[HSE06 with spin–orbit coupling] Mg2TaN3 in C2/c, p-type transport: Seebeck coefficient at 600 K (doping 1e+18 per cm³) = 536 μV/K, Seebeck coefficient at 600 K (doping 1e+19 per cm³) = 339 μV/K, Seebeck coefficient at 600 K (doping 1e+20 per cm³) = 158 μV/K, Seebeck coefficient at 600 K (doping 1e+21 per cm³) = 67 μV/K
[r²SCAN with spin–orbit coupling] Cu2CdGeSe2S2 in C2, electron transport (remark: The undoped crystal's own electrons and holes change the coefficient by 10 μV/K or more up to 10¹⁸ per cm³ at 600 K and up to 10¹⁹ at 900 K, and the second set's often at heavier doping and lower temperature too. Those values hang on the gap, and on giving electrons and holes the same relaxation time. r2SCAN usually makes a gap too narrow. HSE06 gives these bands a gap of 1.18 eV): Seebeck coefficient at 600 K (doping 1e+18 per cm³) = -280 μV/K, Seebeck coefficient at 600 K (doping 1e+19 per cm³) = -134 μV/K, Seebeck coefficient at 600 K (doping 1e+20 per cm³) = -68 μV/K